First-principles data

AlTlRbCsS4 (C2/c, monoclinic) was studied in DFT (r2SCAN), where its volume equals 30 Å³/atom.
TaLaBa2O6 (P2_1/c, monoclinic) was studied in hybrid DFT (HSE06), where its net moment equals 0.0 μB/atom.
Within HSE06+D3, HfLi2Cl6 (P-31m, trigonal) is found to have a calculated band gap with spin-orbit coupling of 5.01 eV and an energy above competing phases of 27 meV/atom.
RhPtLiO4 (P4_122, tetragonal) was studied in DD-RSH-CAM with spin-orbit coupling, where its calculated excess of the least direct gap over the band gap by DD-RSH-CAM equals 0.00 eV.
3C-SiC (F-43m, cubic) was studied in DFT (r2SCAN), where its binding energy of a hydrogen-like donor equals 46.9 meV, its orbital radius of a hydrogen-like donor equals 15.5 Å and its static permittivity that screens a point charge equals 9.8.
Within DFT (r2SCAN), a CuCa2Si3(10-11) slab (P6/mmm, hexagonal) is found to have a surface energy of 1.2 J/m2.
Within DFT (r2SCAN), Ac2Si2S7 (P21/c) is found to have a volume of 26 Å³/atom.
MgCdSe2 (I-42d) was studied in hybrid DFT (HSE06), where its calculated least direct gap equals 2.57 eV and its calculated band gap with spin-orbit coupling equals 2.44 eV.
Sc6Ta2C7 (Fm-3m) was studied in DFT (r2SCAN) (remark: the magnetic order is undecided), where its net moment equals 0.1 μB/atom.
Within DFT (PBEsol), an InAuMg(210) slab (F-43m, cubic) is found to have a surface energy of 0.9 J/m2.
Within DFT (r2SCAN), Co7Mg4P6 (Im-3m, cubic) is found to have a density of 5.64 g/cm³, an energy above competing phases of 69 meV/atom, a cohesive energy of 4.09 eV/atom and a states at Fermi level of 0.32 per eV per atom.
AlGaZnGeN4 (P2_1, monoclinic) was studied in DFT (r2SCAN), where its volume equals 11 Å³/atom.
Within DFT (r2SCAN), C14 Laves phase Tc2Zr is found to have a shear modulus of 34 GPa and a Young's modulus of 98 GPa.
The (100) surface of CuPS (Pnma) was studied in DFT (r2SCAN), where its surface energy equals 0.5 J/m2.
Within DFT (r2SCAN), PtNiW (Pnma, orthorhombic) is found to have a density of 17.63 g/cm³, an energy above competing phases of 12 meV/atom, a cohesive energy of 6.31 eV/atom and a states at Fermi level of 0.59 per eV per atom.
Within band alignment (HSE06, as a correction to r2SCAN+rVV10), the (10-10) surface of 2H-YCuO2 (P63/mmc) (against: GaAs) is found to have a barrier for electrons from GaAs by HSE06 at the most stable face of 2.08 eV, a barrier for holes from GaAs by HSE06 at the most stable face of 0.43 eV and a limiting barrier from GaAs by HSE06 of 0.43 eV.
AuPt4Fe5 (P4/m, tetragonal) was studied in DFT (r2SCAN), where its largest atomic moment equals 3.27 μB, its magnetisation equals 1.44 T, its size of the spin polarisation at Fermi level equals 56 % and its lead of parallel spins over the best other order equals 40 meV per magnetic atom.
Within HSEsol, Pb8Li6NaCl24 (P-1, triclinic) is found to have a volume of 26 Å³/atom.
Within DFT (r2SCAN), W2LuTlO8 (C2/c, monoclinic) is found to have a volume of 13 Å³/atom.
a CuAg2SbS4(101) slab (I-42m, tetragonal) was studied in DFT (r2SCAN), where its ionization energy equals 5.5 eV.
Within r2SCAN+rVV10, Al8Ag6S15 (F23, cubic) is found to have a density of 3.25 g/cm³, an energy above competing phases of 156 meV/atom and a cohesive energy of 4.09 eV/atom.
Within DFT (r2SCAN), a PtMgTe(110) slab (F-43m, cubic) (remark: on (110), next to Pt) is found to have a barrier to splitting gaseous CH4 in r2SCAN of 0.96 eV, a barrier to splitting adsorbed CH4 in r2SCAN of 1.06 eV, a transition-state energy for splitting CH4 in r2SCAN of 0.96 eV and an energy of CH4's fragments side by side in r2SCAN of 0.27 eV.
a PdCaO2(001) slab (P4/mmm, tetragonal) was studied in r2SCAN+rVV10, where its work function equals 2.3 eV.
Within DFT (r2SCAN), a CoAsTe(100) slab (P2_13, cubic) (slab: large) is found to have an adsorption energy of H by r2SCAN of -0.16 eV, an adsorption energy of CO by r2SCAN of -1.70 eV and an adsorption energy of H less that of CO by r2SCAN of 1.54 eV.
Within HSE06+D3, CaTe (P6_3/mmc, hexagonal) is found to have an energy of formation of -1.7 eV/atom. When CaTe (Fm-3m) is measured, the formation enthalpy is -272.1 kJ/mol.
Within hybrid DFT (HSE06), Zn2Ag4Br7Cl (P-43m, cubic) is found to have a calculated band gap of 2.7 eV.
Within hybrid DFT (HSE06), TaMg2La2Sr2SbO12 (R3, rhombohedral) is found to have a calculated band gap of 5.9 eV.
SrCa7PbCu7F32 (P2) was studied in r2SCAN+U, where its shear modulus equals 33 GPa and its Young's modulus equals 87 GPa.
a ScAgCs2F6(110) slab (Fm-3m, cubic) (against: InP) was studied in band alignment (HSE06, as a correction to r2SCAN+rVV10) (remark: about 1.6 eV less on a face of like energy), where its barrier for holes from InP by HSE06 at the most stable face equals 1.82 eV and its limiting barrier from InP by HSE06 equals 1.82 eV.
AlZnPS (Pna2_1, orthorhombic) was studied in hybrid DFT (HSE06), where its calculated band gap equals 3.4 eV.
Ag2AuF (R3m) was studied in DFT (r2SCAN) (remark: −0.80 eV on another face), where its adsorption energy of NH3 by r2SCAN equals -1.50 eV.
Within DFT (r2SCAN), the (11-20) surface of MnCo2Ni2Al5 (R-3m) is found to have a surface energy of 1.8 J/m2.